With r2SCAN+rVV10 with independent particles and HSE06's gap, we obtain for GeSiS4 in No. 82 an Abbe number of 18.0, a spread in the absorption edge across light polarizations of 0.04 eV, an independent-particle electronic dielectric constant of 5.45, a maximum theoretical power conversion efficiency (PCE) of a solar absorber layer 500 nm thick of 0.1 % and an abs. coeff. (589 nm) of 0.00 per μm. Calculations on AgPN2 in No. 122 with r2SCAN with independent particles and HSE06's gap yield an Abbe number of 34.4, a spread in the absorption edge across light polarizations of 0.15 eV, an independent-particle electronic dielectric constant of 5.05, a maximum theoretical power conversion efficiency (PCE) of a solar absorber layer 500 nm thick of 0.0 % and an abs. coeff. (589 nm) of 0.00 per μm. Calculations on ScGaO3 in No. 12 with r2SCAN with independent particles and HSE06's gap yield an Abbe number of 42.7, a spread in the absorption edge across light polarizations of 0.38 eV, an independent-particle electronic dielectric constant of 3.56, a maximum theoretical power conversion efficiency (PCE) of a solar absorber layer 500 nm thick of 0.0 % and an abs. coeff. (589 nm) of 0.00 per μm. Calculations on stibioclaudetite (SbAsO3) in No. 14 with r2SCAN with independent particles and HSE06's gap yield an Abbe number of 24.0, a spread in the absorption edge across light polarizations of 0.23 eV, an independent-particle electronic dielectric constant of 4.30, a maximum theoretical power conversion efficiency (PCE) of a solar absorber layer 500 nm thick of 0.0 % and an abs. coeff. (589 nm) of 0.00 per μm. Calculations on LiBiSiO4 in No. 62 with r2SCAN with independent particles and HSE06's gap yield an Abbe number of 29.0, a spread in the absorption edge across light polarizations of 0.04 eV, an independent-particle electronic dielectric constant of 3.81, a maximum theoretical power conversion efficiency (PCE) of a solar absorber layer 500 nm thick of 0.0 % and an abs. coeff. (589 nm) of 0.00 per μm. With r2SCAN+U+rVV10 with independent particles and r2SCAN+U+rVV10's gap, we obtain for RbMo3Br7 in No. 9 an Abbe number of 5.7, a spread in the absorption edge across light polarizations of 0.10 eV and an independent-particle electronic dielectric constant of 5.60. With r2SCAN with independent particles and HSE06's gap, we obtain for In2W3O12 in Pbcn an Abbe number of 38.8, a spread in the absorption edge across light polarizations of 0.03 eV, an independent-particle electronic dielectric constant of 3.03, a maximum theoretical power conversion efficiency (PCE) of a solar absorber layer 500 nm thick of 0.0 % and an abs. coeff. (589 nm) of 0.00 per μm. Calculations on CaSnO3 in R-3 with r2SCAN with independent particles and HSE06's gap yield an Abbe number of 42.4, a spread in the absorption edge across light polarizations of 0.05 eV, an independent-particle electronic dielectric constant of 3.40, a maximum theoretical power conversion efficiency (PCE) of a solar absorber layer 500 nm thick of 0.0 % and an abs. coeff. (589 nm) of 0.00 per μm. Calculations on SrSn3O2F10 in No. 12 with r2SCAN with independent particles and HSE06's gap yield an Abbe number of 63.9, a spread in the absorption edge across light polarizations of 0.54 eV, an independent-particle electronic dielectric constant of 2.34, a maximum theoretical power conversion efficiency (PCE) of a solar absorber layer 500 nm thick of 0.0 % and an abs. coeff. (589 nm) of 0.00 per μm. Calculations on KTaOBr4 in No. 5 with r2SCAN with independent particles and HSE06's gap yield an Abbe number of 12.2, a spread in the absorption edge across light polarizations of 0.30 eV, an independent-particle electronic dielectric constant of 4.01, a maximum theoretical power conversion efficiency (PCE) of a solar absorber layer 500 nm thick of 1.5 % and an abs. coeff. (589 nm) of 0.00 per μm. Calculations on Li2BeSiS4 in No. 82 with r2SCAN+rVV10 with independent particles and HSE06's gap yield an Abbe number of 26.8, a spread in the absorption edge across light polarizations of 0.22 eV, an independent-particle electronic dielectric constant of 4.51, a maximum theoretical power conversion efficiency (PCE) of a solar absorber layer 500 nm thick of 0.0 % and an abs. coeff. (589 nm) of 0.00 per μm. Calculations on MgHgO2 in No. 166 with r2SCAN with independent particles and HSE06's gap yield an Abbe number of 18.6, a spread in the absorption edge across light polarizations of 0.13 eV, an independent-particle electronic dielectric constant of 4.74, a maximum theoretical power conversion efficiency (PCE) of a solar absorber layer 500 nm thick of 0.1 % and an abs. coeff. (589 nm) of 0.00 per μm.